the study of adsorption in HSE06+D4 (starting from r2SCAN+rVV10's structures) predicts that CuP2O6(100) (space group P2/c) has an adsorption energy of H2O by HSE06+D4 of -0.61 eV.
the study of adsorption in HSE06+D4 (starting from r2SCAN's structures) gives the (100) surface of Mg4Zn3O7 (space group Cmmm) an adsorption energy of H2O by HSE06+D4 of -0.64 eV.
the study of adsorption in HSE06+D4 (starting from r2SCAN's structures) predicts that Zr3Ca2O8(100) (space group C2/m) has an adsorption energy of H2O by HSE06+D4 of -0.99 eV.
the study of adsorption in HSE06+D4 (starting from r2SCAN's structures) gives W3Hf5O19(100) (space group P-1) an adsorption energy of H2O by HSE06+D4 of -1.25 eV, an adsorption energy of NH3 by HSE06+D4 of -1.58 eV and an adsorption energy of H2O less that of NH3 by HSE06+D4 of 0.33 eV.
the study of adsorption in HSE06+D4 (starting from r2SCAN's structures) predicts that TiSmO2N(010) (space group Pmc21) has an adsorption energy of H2O by HSE06+D4 of -0.90 eV.
the study of adsorption in HSE06+D4 (starting from r2SCAN's structures) predicts that AuMn2LaTe2O12(001) (space group P-1) has an adsorption energy of H2O by HSE06+D4 of -1.20 eV, an adsorption energy of NH3 by HSE06+D4 of -2.00 eV and an adsorption energy of H2O less that of NH3 by HSE06+D4 of 0.80 eV.
the study of adsorption in HSE06+D4 (starting from r2SCAN's structures) predicts that Nb2O5(101) (space group C2/c) has an adsorption energy of H2O by HSE06+D4 of -0.98 eV, an adsorption energy of NH3 by HSE06+D4 of -1.36 eV and an adsorption energy of H2O less that of NH3 by HSE06+D4 of 0.38 eV.